r2SCAN+rVV10 predicts that the reaction SiH(NMe2)3 → SiH(NMe2)2* + NMe2* (dissociative adsorption) on fully dehydroxylated α-quartz SiO$_{2}$(0001) surface terminated by siloxane bridges (1.44 nm² cell) (remark: charges from the smooth valence density) has a net Bader charge on the gas-derived atoms at the transition state of 0.17 e.